{"formula": "Co2FeSb3O12", "sg": "P21/c", "xc": "r2SCAN+U", "calculated band gap [eV]": 1.5}